Crystal  System  Theory  Remark  O 1s binding energy shift in the initial-state approximation, relative to the O mean in the pristine film [eV]
a-InGaZnO4 (cooling rate 270 K/ps)  O atom (neighbours Zn at 1.91 Å (which has 4 O), Zn at 1.92 Å (5 O), In at 2.03 Å (5 O)), melt-quench model no. 3, without defects  r2SCAN  not checked against measurements; a learned potential made the glass  -0.79